DFT results

Ba3Sb4O in P21/c, (010) surface, ending in BaSb over 2 Sb / r2SCAN+rVV10 / out-of-plane displacement of outer antimony atoms (positive away from the slab centre) 0.15 Å / out-of-plane displacement of outer barium atoms (positive away from the slab centre) -0.20 Å
tetragonal Hf₄ScN₅ in I4/m, tetragonal, dilute O-for-N substitution / DFT-r2SCAN / heat of solution ΔH_sol at the solubility limit 0.95 eV / change in volume on solute incorporation 0.2 Å³ per solute atom